Calculated properties

Task: estimate the r2SCAN+rVV10 result for Ca2HgUS6 [R3].
Answer: E above hull 136 meV atom⁻¹, cohesive energy (E_coh) 4.43 eV atom⁻¹, ρ 4.62 g/cm³ and ΔEf with SOC -1.485 eV atom⁻¹

Task: estimate the r²SCAN result for HfRh2Si2 [I4/mmm].
Answer: absorption cross section per unit volume of a small sphere in water from 400 to 700 nm 19 μm²/μm³ and absorption cross section per unit volume of a small sphere in water from 700 to 1350 nm 4.7 μm²/μm³

Q: What does r²SCAN give for Ca2ScZrAs4 [P2/m]?
A: The closest Zr–As contact distance is 2.74 Å, the closest Sc–As contact distance is 2.76 Å and the closest Ca–As contact distance is 2.95 Å.

Task: estimate the r2SCAN+U result for Na2Cu2B12O21 [C2/c].
Answer: Cu 3d PDOS per atom integrated over occupied states 9.2, Cu 3d-band center vs. VBM (occupied states) -2.88 eV, B 2p PDOS per atom integrated over occupied states 1.1, B 2p-band center vs. VBM (occupied states) -5.23 eV, O 2p PDOS per atom integrated over occupied states 4.9 and O 2p-band center vs. VBM (occupied states) -3.37 eV

Task: estimate the r2SCAN+U shifted to the HSE06 gap result for Co2CrO5 [C2/c].
Answer: static refractive index n(0) 2.99, ε∞ 8.91, refractive index at a wavelength of 589 nm 3.11, static electronic birefringence 0.779, double refraction for 589 nm light 1.276 and photon energy at which the direct absorption coefficient reaches 1 μm⁻¹ 1.53 eV

Q: What does r²SCAN give for La2Pt3Al9 [C2/c]?
A: The closest Pt–Al contact distance is 2.62 Å and the closest La–Al contact distance is 3.07 Å.

Task: estimate the r2SCAN+rVV10 result for SrLaGaS4 [P21/m].
Answer: calculated VBM–CBM gap 1.91 eV

Task: estimate the r2SCAN+rVV10 result for Bi2AsSe [P2/c].
Answer: Bi 6s PDOS at EF (states/eV/Bi atom) 0.019, Bi 6p PDOS at EF (states/eV/Bi atom) 0.57, As 4s PDOS at EF (states/eV/As atom) 0.061, As 4p PDOS at EF (states/eV/As atom) 0.19 and Se 4p PDOS at EF (states/eV/Se atom) 0.16

Q: What does r2SCAN+U+rVV10 give for TlMgMnCl6 [P-3]?
A: The enthalpy of formation is -1.54 eV atom⁻¹.

Q: What does r2SCAN+U give for SrWF6 [R-3]?
A: The DOS effective mass md* of the conduction band is 10 m0, the effective density of states in the conduction band at room temperature is 8e+20 cm^-3, the energy separation to the next conduction band of the same spin is 1.95 eV, the separation between Ec↑ and Ec↓ is 1.05 eV, the hole effective mass is 17 m0 and the hole density-of-states effective mass is 12 m0.

Q: What does r2SCAN+rVV10 give for BaInBrCl2 [P21/m]?
A: The closest In–Cl contact distance is 2.95 Å, the closest Ba–Cl contact distance is 3.05 Å and the closest Ba–Br contact distance is 3.21 Å.

Q: What does r²SCAN give for FeNi [P63/mmc]?
A: The (ρλ)_max (worst transport axis) is 7.54 ×10⁻¹⁶ Ω m² and the transport spin polarisation is 50 %.

Task: estimate the r²SCAN result for Ti2Cu4Zn3 [P-3m1].
Answer: density of electronic states at εF 0.39 per eV per atom

Q: What does r2SCAN+U give for WP2O7 [Pa-3]?
A: The average electron effective mass is 3.30 m0.

Q: What does r²SCAN give for Y2Ni4InGa3 [P-4m2]?
A: The density of electronic states at εF is 0.71 per eV per atom.

Task: estimate the r²SCAN result for ThRu2 [Fd-3m].
Answer: magnetization 0.028 T and P(EF) 13 %

Task: estimate the r²SCAN result for Na4TeO5 [P-1].
Answer: effective mass of holes at 9° to the b-axis 12 m0, effective hole mass along a direction tilted 7° from the normal to the b–c plane 23 m0 and mh* at 19° from [011] 37 m0

Q: What does r²SCAN give for MgPd3In3 [R-3m]?
A: The main component Vzz of the EFG tensor at Mg is 1.79 ×10²¹ V/m², the EFG asymmetry parameter η at the Mg site is 0.00, the Mg quadrupolar coupling constant CQ (absolute value) is 8.60 MHz, the highest ν_NQR(Mg) is 2.58 MHz, the main component Vzz of the EFG tensor at Pd is 2.31 ×10²¹ V/m² and the EFG asymmetry parameter η at the Pd site is 0.04.

Q: What does r²SCAN give for PdCrO4 [I41md]?
A: The absorption cross section per unit volume of a small sphere in water from 400 to 700 nm is 11 μm²/μm³ and the absorption cross section per unit volume of a small sphere in water from 700 to 1350 nm is 4.4 μm²/μm³.

Q: What does r²SCAN give for Zr2NbAu [P4/mmm]?
A: The enthalpy of formation is -0.30 eV atom⁻¹.

Task: estimate the r²SCAN result for V3Sn [Cmcm].
Answer: absorption cross section per unit volume of a small sphere in water from 400 to 700 nm 11 μm²/μm³ and absorption cross section per unit volume of a small sphere in water from 700 to 1350 nm 4.2 μm²/μm³

Task: estimate the r²SCAN result for K4Tl3ScO8 [R-3m].
Answer: valence-band separation Ev1 − Ev2 0.04 eV

Q: What does r2SCAN+rVV10 give for Rb2PdBr2Cl2 [Pmm2]?
A: The main component Vzz of the EFG tensor at Br is 39.1 ×10²¹ V/m², the EFG asymmetry parameter η at the Br site is 0.13, the Br quadrupolar coupling constant CQ (absolute value) is 292 MHz, the highest ν_NQR(Br) is 146 MHz, the main component Vzz of the EFG tensor at Cl is 16.7 ×10²¹ V/m² and the EFG asymmetry parameter η at the Cl site is 0.17.

Task: estimate the r²SCAN result for Ca2CoSi2 [C2/m].
Answer: d(log moment)/d(log volume) 3.44 and bulk modulus 57.1 GPa